DFT results

Within r2SCAN-D4//ωB97X-D3(BJ), electron-impact dissociative attachment of MoHF₄ gas forming MoHF₃ and F⁻ (remark: not checked against measurements) is found to have a thermochemical threshold at 0 K of 0.82 eV.
the gas-phase dissociative ionization e⁻ + MoF5(NHMe) → MoF4(NHMe) + F⁺ + 2 e⁻ was studied in PBE0-D3(BJ)//ωB97X-D3(BJ) (remark: not checked against measurements), where its thermochemical threshold at 0 K equals 20.61 eV.
Within r2SCAN-D4//ωB97X-D3(BJ), the gas-phase ion-pair formation e⁻ + Ta(NEt2) → Ta⁻ + NEt2⁺ (rearranged) + e⁻ (remark: not checked against measurements; an atom's spin-orbit lowering may be too small) is found to have a thermochemical threshold at 0 K of 8.69 eV.
the gas-phase dissociative electron attachment e⁻ + ZrF2(NMe2) → ZrF(NMe2)⁻ + F was studied in PBE0-D3(BJ)//ωB97X-D3(BJ) (remark: not checked against measurements), where its thermochemical threshold at 0 K equals 6.28 eV.
the gas-phase dissociative ionization e⁻ + MoO2MeCl → Mo(O)MeCl + O⁺ + 2 e⁻ was studied in B2GP-PLYP-D3(BJ)//ωB97X-D3(BJ) (remark: not checked against measurements), where its thermochemical threshold at 0 K equals 20.38 eV.
the gas-phase dissociative electron attachment e⁻ + Co(MeCp) → Co⁻ + MeCp was studied in CCSD(T)//ωB97X-D3(BJ) (remark: not checked against measurements), where its thermochemical threshold at 0 K equals 2.26 eV.
Within ωB97M-V//ωB97X-D3(BJ), the TaHF⁻ + F dissociation channel of electron attachment to an isolated TaHF₂ molecule (remark: not checked against measurements; a ground state's spin is unsure) is found to have a thermochemical threshold at 0 K of 5.76 eV.
Within B2GP-PLYP-D3(BJ)//ωB97X-D3(BJ), the gas-phase dissociative electron attachment e⁻ + TiCpH2 → TiCpH⁻ + H (remark: not checked against measurements; a ground state's spin is unsure) is found to have a thermochemical threshold at 0 K of 2.16 eV.
the WS⁻ + S dissociation channel of electron attachment to an isolated WS₂ molecule was studied in r2SCAN-D4//ωB97X-D3(BJ) (remark: not checked against measurements; a ground state's spin is unsure), where its thermochemical threshold at 0 K equals 4.04 eV.
Within ωB97M-V//ωB97X-D3(BJ), the gas-phase ion-pair formation e⁻ + Mo(NtBu)2Me2 → Mo(NtBu)2Me⁺ + CH3⁻ + e⁻ (remark: not checked against measurements) is found to have a thermochemical threshold at 0 K of 9.46 eV.
Within ωB97M-V//ωB97X-D3(BJ), electron-impact dissociative attachment of CCl₂Br₂ gas forming CClBr₂ and Cl⁻ (remark: not checked against measurements) is found to have a thermochemical threshold at 0 K of -0.65 eV.
the gas-phase dissociative ionization e⁻ + InMe(SH) → In(SH)⁺ + CH3 + 2 e⁻ was studied in PBE0-D3(BJ)//ωB97X-D3(BJ) (remark: not checked against measurements), where its thermochemical threshold at 0 K equals 9.31 eV.
the GeH + H⁺ + 2e⁻ channel in the electron ionization of gas-phase GeH₂ was studied in ωB97M-V//ωB97X-D3(BJ) (remark: not checked against measurements), where its thermochemical threshold at 0 K equals 16.35 eV.
the gas-phase dissociative ionization e⁻ + PO2Br → POBr + O⁺ + 2 e⁻ was studied in B2GP-PLYP-D3(BJ)//ωB97X-D3(BJ) (remark: not checked against measurements), where its thermochemical threshold at 0 K equals 18.49 eV.
the gas-phase dissociative ionization e⁻ + SeMe(iPr) → SeMe⁺ + iPr + 2 e⁻ was studied in ωB97M-V//ωB97X-D3(BJ) (remark: not checked against measurements), where its thermochemical threshold at 0 K equals 11.31 eV.
the H⁻ + HSCH₂CH₂S⁺ (rearranged) ion-pair channel of gas-phase HSCH₂CH₂SH under electron impact (parent molecule: 1,2-ethanedithiol) was studied in PBE0-D3(BJ)//ωB97X-D3(BJ) (remark: not checked against measurements), where its thermochemical threshold at 0 K equals 9.64 eV.
Within B2GP-PLYP-D3(BJ)//ωB97X-D3(BJ), the gas-phase dissociative electron attachment e⁻ + In(allyl)Me2 → In(allyl)Me⁻ + CH3 (remark: not checked against measurements; a structure keeps a stray imaginary mode) is found to have a thermochemical threshold at 0 K of 0.95 eV.
the gas-phase dissociative electron attachment e⁻ + TeH(NMe2) → TeH⁻ + NMe2 was studied in CCSD(T)//ωB97X-D3(BJ) (remark: not checked against measurements), where its thermochemical threshold at 0 K equals -0.30 eV.
the gas-phase dissociative electron attachment e⁻ + InMe2(NSi2H6) → InMe(NSi2H6) + CH3⁻ was studied in r2SCAN-D4//ωB97X-D3(BJ) (remark: not checked against measurements), where its thermochemical threshold at 0 K equals 2.53 eV.
the gas-phase dissociative ionization e⁻ + CH2I → CH2⁺ + I + 2 e⁻ was studied in PBE0-D3(BJ)//ωB97X-D3(BJ) (remark: not checked against measurements), where its thermochemical threshold at 0 K equals 13.34 eV.
the gas-phase dissociative ionization e⁻ + YH(OMe)2 → Y(OMe)2⁺ + H + 2 e⁻ was studied in PBE0-D3(BJ)//ωB97X-D3(BJ) (remark: not checked against measurements), where its thermochemical threshold at 0 K equals 8.22 eV.
Within CCSD(T)//ωB97X-D3(BJ), gas-phase dissociative attachment (e + In(O₂CH) → O₂CH + In⁻) (remark: not checked against measurements; an atom's spin-orbit lowering may be too small) is found to have a thermochemical threshold at 0 K of 4.31 eV.
the gas-phase dissociative ionization e⁻ + ZnEt2(AsH3) → ZnEt2⁺ + AsH3 + 2 e⁻ was studied in r2SCAN-D4//ωB97X-D3(BJ) (remark: not checked against measurements), where its thermochemical threshold at 0 K equals 7.92 eV.
Within ωB97M-V//ωB97X-D3(BJ), electron-impact dissociative attachment of VOCl₃ gas forming VOCl₂ and Cl⁻ (remark: not checked against measurements; unsure, as CCSD(T) disagrees) is found to have a thermochemical threshold at 0 K of -0.56 eV.